First-principles data

Compound & Symmetry & System & Functional & Remark & Result \\
\hline
reaction [Co(H$_2$O)$_6$]²⁺ + C$_2$H$_2$N$_3$⁻ ⇌ [Co(C$_2$H$_2$N$_3$)(H$_2$O)$_5$]⁺ + H$_2$O in aqueous solution & - & ligand, in any protonation state: 1,2,3-triazole & PBE0-D3(BJ)/SMD//B3LYP-D4 with no outer waters & the same calculation in ωB97M-V/SMD missed its lab check; the method's mean absolute error on like measurements is 8.8 log units & log K for binding at 25 °C 10.1 \\
the gas-phase reaction GaH2(SMe) → GaH + MeSH & - & - & r2SCAN-D4//PBE0-D3(BJ) & not checked against measurements & enthalpy change of the reaction at 298 K 173.6 kJ/mol \\
Σ99 (7 7 10)[1-10] symmetric tilt grain boundary in bcc W & - & - & DFT-r2SCAN & not checked against measurements & work of separation 5.21 J m-2 \\
the aqueous reaction HF + H4O6Si4 (SMILES O1[SiH]2O[SiH]3O[SiH]1O[SiH](O2)O3) → H5FO6Si4 (SMILES O[SiH]1O[SiH]2O[SiH](F)O[SiH](O1)O2) & - & undissociated molecules at 1 mol/L in pure water, no explicit solvent & ωB97M-V/C-PCM//B3LYP-D4 & checked against only a few measurements & reaction free energy at 25 °C -78.9 kJ/mol \\
a-InGaZnO$_4$ (cooling rate 3 K/ps) & - & O atom (neighbours Ga at 1.74 Å (which has 3 O), Zn at 1.95 Å (4 O), Zn at 2.00 Å (4 O); 3.03 Å from the defect) at an O vacancy (charge +2; the missing O was bonded to 1 In, 1 Ga and 1 Zn; nearest metals Zn at 2.2 Å, Ga at 2.5 Å, In at 2.7 Å, Ga at 3.2 Å and In at 3.4 Å) & HSE06 ΔSCF on r2SCAN geometries & not checked against measurements; a learned potential made the glass; without the cell's charged background, about 0.2 eV higher per unit of positive charge & O 1s XPS binding energy shift vs. the mean over O atoms in the defect-free film 0.50 eV \\
[Mn(OH)$_3$(H$_2$O)]− in water & - & distorted tetrahedral, sextet & ωB97M-V/SMD//B3LYP-D4 with no outer waters & - & Mn IAO atomic charge 1.38 e; mean partial charge per coordinated hydroxide in the intrinsic atomic orbital basis -0.81 e; OH2 ligand group charge from intrinsic atomic orbital analysis 0.06 e; maximum hydrogen IAO charge 0.427 e; spin density condensed to the manganese atom 4.75 \\
the gas-phase oxidative addition RhCl3 + H2 → RhH2Cl3 & - & - & CCSD(T)//ωB97X-D3(BJ) & the same calculation in ωB97M-V missed its lab check on activation energies; a ground state's spin is unsure; one step's saddle wasn't found in DFT; a far lower saddle may exist; its basis overbinds saddles with such heavy atoms, so the barrier is probably too low & TS enthalpy at 298 K relative to separated reactants (singlet pathway, step 2 of 2) -2.2 kJ/mol \\
TiN(111) with a mixed O/OH termination (O:OH = 2:1) filling all sites of the next N layer & - & N atom (in H5N2, which has no bond to the surface; bonded to 3 H and N; donating 2 H bonds to O) of reacted N2H4 (turned into H5N2 (with H from the slab, with no bond to the surface)), coverage = 1.08/nm2 & r2SCAN ΔSCF on r2SCAN+rVV10 geometries & its lab check passed, but had no case like this; an idealized termination; other products may be lower & ΔBE_initial(N 1s) vs. substrate peak 3.49 eV \\
RP-structured Sr$_4$Ti$_3$O$_{10}$ & - & (001) film at +3% biaxial strain, space group Aea2, the ideal Ruddlesden-Popper cell's axes a ≤ b, single domain at 0 K and fixed strain & r2SCAN+rVV10 with PBEsol's Born charges and ε∞ & this method missed its lab check; the Ruddlesden-Popper cell can't hold tilts that may lower it; the cell is polar, so this may be a frozen ferroelectric's response & lowest principal static k-value 26.0; intermediate principal static relative permittivity 38.9; static dielectric constant κ along the highest-permittivity principal axis 67.5 \\
rutile GeO2 & P42/mnm & Zn on Ge's site, in its lowest form at each charge & DD-r2SCAN & not checked against measurements & relaxation volume (charge state -1, electron reservoir at the VBM) 5.3 Å3; trace of the relaxation volume tensor for q = -1, E$_F$ at the CBM -3.1 Å3 \\
InCl(AsH$_3$)⁺ formation from gas-phase InCl$_2$(AsH$_3$) (e⁻ + InCl$_2$(AsH$_3$) → InCl(AsH$_3$)⁺ + Cl + 2e⁻) & - & - & ωB97M-V//ωB97X-D3(BJ) & not checked against measurements & thermochemical onset at 0 K 10.44 eV \\
electron-attachment-induced fragmentation of gaseous Mn(OAc) into OAc⁻ and a neutral manganese atom & - & - & PBE0-D3(BJ)//ωB97X-D3(BJ) & not checked against measurements & thermochemical onset at 0 K 0.75 eV \\
Lu$_3$Ge$_4$ & Cmcm & r2SCAN-optimized geometry with lattice parameters a < b < c & r2SCAN + Boltzmann transport with a constant mean free path & not checked against measurements & transverse orbital magnetoresistance Δρ/ρ at Bλ = 100 T nm (averaged over three axes) 1.8 %; transverse orbital magnetoresistance Δρ/ρ at Bλ = 1000 T nm (averaged over three axes) 41 %; longitudinal orbital MR ratio [ρ(B) − ρ(0)]/ρ(0) at Bℓ = 100 T nm, three-axis mean 0.74 %; longitudinal orbital MR ratio [ρ(B) − ρ(0)]/ρ(0) at Bℓ = 1000 T nm, three-axis mean 11 % \\
CoSi2 & Fm-3m & fluorite-type structure, in biaxial tension in (111), equal strains in the plane, free along its normal & DFT-r2SCAN & past the first instability in r2SCAN & lowest vibrational frequency of a small supercell biaxially strained by 6% (rigid translations removed, imaginary shown as negative) -1.38 THz; lowest vibrational frequency of a small supercell biaxially strained by 10% (rigid translations removed, imaginary shown as negative) -2.76 THz; lowest vibrational frequency of a small supercell biaxially strained by 16% (rigid translations removed, imaginary shown as negative) -3.84 THz \\
gaseous SnF2(NH2) & - & name: amidodifluorotin & ωB97X-D3(BJ) & - & center–ligand internuclear distance R(Sn–F) 1.924 Å; R_Sn–N 2.035 Å; θ(F–Sn–F) 104 degrees; F-Sn-N bond angle 104 degrees \\
bare Ru(0001) & - & reaction HCOOH → O2CH* + H* (by O-H scission), 1.01 nm² cell & r2SCAN+rVV10 & this method missed its lab check on barriers & barrier height measured from the adsorbed state 0.33 eV; E$_{TS}$ relative to the separated reactants -0.67 eV \\
gas-phase reaction WCl6 + NH3 → WCl5(NH2) + HCl & - & - & r2SCAN-D4//PBE0-D3(BJ) & not checked against measurements; the barrier from the reactants' complex may be much higher & Δ‡H (one step, 298 K, from separated reactants) 68.8 kJ/mol \\
Si2Cl6 adsorbed on a free monolayer of MoS2 & - & coverage 0.72 per nm², intact & rev-vdW-DF2//r2SCAN+rVV10 & not checked against measurements & adsorbate binding energy E$_b$ (more negative = stronger binding) -0.46 eV \\
Ru(PF$_3$)$_3$ adsorbed on the (100) facet of RuAl with Al as the terminating layer & - & - & optB88-vdW//rev-vdW-DF2 & the same calculation in rev-vdW-DF2 missed its lab check; some starts fell apart, so it may be short-lived & formation energy w.r.t. Ru(s) + HF(g) + PH$_3$(g) + H$_2$(g) -9.02 eV \\
amorphous ternary oxide containing indium and zinc in a mole ratio of 1 to 5 & - & O atom (bonded to 1 In and 3 Zn; 3.10 Å from the defect) at an O vacancy holding two H (charge +2; as one H on metal and a hydroxyl; the missing O was bonded to 3 In; nearest metals In at 2.1 Å, In at 2.2 Å, In at 2.9 Å, Zn at 3.5 Å and In at 3.6 Å) & LAK on r2SCAN geometries & such values missed their lab check; a learned potential made the glass & ¹⁷O quadrupole coupling C_Q (eQV_zz/h) 1.70 MHz \\
As DB with one Al, one Ga and one In back bond near the Al$_2$O$_3$/As-terminated In$_{0.5}$Ga$_{0.5}$As(001) interface & - & 1.0 Å into the In0.5Ga0.5As from interface 2, the lower As-terminated (001) face of In0.5Ga0.5As against Al2O3, total charge 0, reaction: As-H + H′2 → As-H′ + HH′ & RPBE & one path at one site in one model; an end point may not be fully relaxed; not checked against measurements & ΔE = E$_{final}$ − E$_{initial}$ 0.00 eV \\
polar orthorhombic (Pca21) ZrO2 with Ca on 3.12% of the cation sites and Mo on 3.12% of the cation sites & - & stress-free, one quasi-random Zr30CaMoO64 cell, uniform polarization reversal through the tetragonal structure & HSE06 on r2SCAN+rVV10 geometries & not checked against measurements & ferroelectric switching energy barrier 23.2 meV per formula unit \\
thermal ALD of TiSi2 on Si-terminated C54-TiSi2(111) from Ti(CH3CH(CH3)O)4, then Si3H8 & - & doses: 10 Pa for 2 s then 100 Pa for 10 s, with 5 s purges & a mean-field microkinetic model on rev-vdW-DF2 (worse than guessing on published processes) & this model missed its lab check; the model has no sink for the precursor's carbon, so any that stays limits growth; saturation is unsure, as dense layers rebuild the surface; no growth of TiSi2, with solid SiC favoured; that may be false, as this functional puts deposition too far uphill; not yet steady & net GPC (Si, 100 °C) 0.00 atoms/nm²; net GPC (Ti, 100 °C) 0.00 atoms/nm² \\
pair of neutral Sc and Ir atoms in vacuum & - & lowest-lying state found, central collision (b = 0), energy in the centre-of-mass frame & scalar-relativistic MP2 & not checked against measurements & distance of closest approach at 300 eV 0.846 Å \\
TiC (titanium(IV) carbide) & Fm-3m & $\mathrm{Ag_{Ti}}$, rich conditions defined by equilibrium with the elemental solids or by vacancy formation energies falling to zero, other intermetallic or compound phases disregarded & PBEsol on r2SCAN geometries & not checked against measurements & heat of solution of bulk silver at the Ti-rich limit 6.23 eV; heat of solution of bulk silver at the C-rich limit 5.56 eV \\
near-interfacial V_O in an amorphous Al$_2$O$_3$/In$_3$GaZn$_2$O$_8$ bilayer, both layers amorphous & - & interface 1, depth 1.2 Å into a-Al$_2$O$_3$, 3 aluminum neighbors & DFT-HSE06 & one site in one model; this method missed its lab check & one third of the trace of the 27Al hyperfine tensor A, atom with the most spin, charge state +1 417.8 MHz \\
amorphous InGaZnO_x (In/Ga/Zn molar ratio 5/1/3) & - & O atom (bonded to 1 In, 1 Ga and 1 Zn; to 2 In, 1 Ga and 1 Zn without the defect; 3.15 Å from the defect) at an O vacancy holding one H (charge -1; as H on metal; the missing O was bonded to 3 In and 1 Zn; nearest metals In at 1.7 Å, Zn at 2.1 Å, In at 2.5 Å, In at 2.6 Å and In at 3.4 Å) & LAK on r2SCAN geometries & such values missed their lab check; a learned potential made the glass; it may ionize in a larger cell; metals trap two of the electrons, and in HSE06 such forms are almost never as stable as charge +1 & ¹⁷O quadrupole coupling C_Q (eQV_zz/h) 5.59 MHz \\
gas-phase reaction Al(iBu)3 + HF → Al(iBu)2F + isobutane & - & - & PBE0-D3(BJ) & not checked against measurements; the reactants first form a complex; the barrier from the reactants' complex may be much higher & Δ‡H (one step, 298 K, from separated reactants) -28.9 kJ/mol; single-step activation entropy from isolated reactants at T = 298 K, p = 1 bar -137 J/(mol K) \\
clean NiSi(010) slab (Miller indices referred to the Pnma cell with b shortest) & - & surface Si atom (bonded to 4 Ni and Si, and to B of the adsorbate; 0.2 Å above the adsorbate-free surface's top heavy atom) beside intact adsorbed BCl3, coverage = 0.89/nm2 & r2SCAN+rVV10 & the thin slab distorts; the surface is metastable, as it has a lower form; at best metastable, as a reacted form is lower & shortest Si-Ni bond distance 2.31 Å; maximum bond distance r$_{max}$(Si–Ni) 2.47 Å; length of the Si–Si bond 2.51 Å; surface–adsorbate Si–B bond length 2.08 Å \\
2H-molybdenum(IV) telluride & - & $\mathrm{P_{i}}$ & r2SCAN+rVV10 & - & Bader charge on P for defect charge state q = +1 -0.44 e; Bader charge on P for defect charge state q = -1 -0.60 e \\
monoclinic hafnium dioxide & P2$_1$/c & $\mathrm{Br_{O}}$, at the O site with 3 Hf neighbors (average distance 2.08 Å), spin moment 0 μB in the +3 charge state and 1 μB in the +2 charge state & DD-r2SCAN & it has rearranged away from the named sites; a lower electronic state was found; one charge is never the lowest (negative U); such barriers missed their lab check, and real ones can be far lower & activation barrier for capture of an electron at charge +3, Marcus model 0.61 eV \\
initially bare Mo(100), after adsorbing 1.3 Cl per nm² & - & reaction Cl(g) → Cl(surface), 0.79 nm² cell & r2SCAN+rVV10 & this method missed its lab check; a rebuilt layer, which a real surface needn't reach; r2SCAN+rVV10's magnetism here may be an artefact & mean energy of reaction for building up this coverage from zero -4.77 eV \\